First-principles data

Compound, System, Theory, Closest-contact distance between adsorbate H and surface Cl atoms not bonded to each other [Å], Largest Δr(Co–Co) upon adsorption [Å]
"dicobalt hexacarbonyl tert-butylacetylene adsorbed on Si(111), with one Cl on each top Si atom", "coverage 0.87 × 10¹⁴ cm⁻², molecular state", r²SCAN+rVV10, 2.70, 0.010